Computed values

[r2SCAN+rVV10] Cs2NaYCl6 (space group Fm-3m), (111) surface, ending in half a plane of Na over CsCl3, from the bulk band edges: electron affinity (EA) = 0.7 eV
[r²SCAN] 3C-aluminum nitride, (110) slab, terminated by AlN over AlN, from the bulk band edges: electron affinity (EA) = 2.4 eV [lab value: AlN (wurtzite, P63mc): electron affinity 1.9 eV (298 K)]
[r²SCAN] tetragonal BeMgS2 (space group No. 122), (102) slab, terminated by S over Mg2Be2S2, from the bulk band edges: electron affinity (EA) = 3.0 eV
[r2SCAN+rVV10] tetragonal NpCl4 (neptunium tetrachloride) (space group No. 141), (101) slab, terminated by Cl over Cl and 2 Cl, from the bulk band edges: electron affinity (EA) = 6.5 eV
[HSE06] orthorhombic Ag2GeSeS2 (space group No. 36), (010) slab, terminated by Ag2Se over Ge, from the bulk band edges: electron affinity (EA) = 4.7 eV
[HSE06] AgCuPO4 (space group Pbca), (001) surface, ending in Cu over 2 O, from the bulk band edges: electron affinity (EA) = 4.5 eV
[r²SCAN] monoclinic Ti(CO3)2 (titanium(IV) carbonate) (space group No. 14), (010) slab, terminated by 2 O over C, from the bulk band edges: electron affinity (EA) = 6.4 eV
[HSE06] rhombohedral YSc3B4O12 (space group No. 155), (11-23) slab, terminated by a half-occupied layer of O over a half-occupied layer of Sc, B, 2 O, 2 O (out of 3 O), a half-occupied layer of B, Sc, 2 O, 2 O and B, from the bulk band edges: electron affinity (EA) = 1.3 eV
[HSE06] rhombohedral PdCa4O6 (space group No. 167), (10-11) slab, terminated by O over 2 Ca, from the bulk band edges: electron affinity (EA) = 1.3 eV
[r2SCAN+U] LiMo3O4(PO4)3 (space group P-1), (001) surface, ending in O over O, from the bulk band edges: electron affinity (EA) = 6.8 eV
[HSE06] Ba4Zr3TiO12 (space group P4/mmm), (101) surface, ending in half a plane of BaO over ZrO2 and BaO, from the bulk band edges: electron affinity (EA) = 1.9 eV
[r2SCAN+rVV10] TlTmTe2 (space group R-3m), (0001) surface, ending in half a plane of Tl over Te, from the bulk band edges (remark: 4f levels left out): electron affinity (EA) = 2.5 eV
[HSE06] triclinic Mo3InMgLiO12 (space group No. 2), (01-1) slab, terminated by 3 O over 2 O and LiMgInO, from the bulk band edges: electron affinity (EA) = 3.5 eV
[r2SCAN+rVV10] tetragonal InCd2AgS4 (space group No. 121), (101) slab, terminated by a half-occupied layer of Ag over S, from the bulk band edges: electron affinity (EA) = 5.0 eV
[HSE06] trigonal Cd2SeS (space group No. 156), (11-20) slab, terminated by Cd2SeS over Cd2SeS, from the bulk band edges: electron affinity (EA) = 4.6 eV
[HSE06] monoclinic Al2KBr7 (space group No. 14), (001) slab, terminated by Br (out of KBr3) over AlBr, Br, KBr2 (out of KBr3) and Br, from the bulk band edges: electron affinity (EA) = 2.7 eV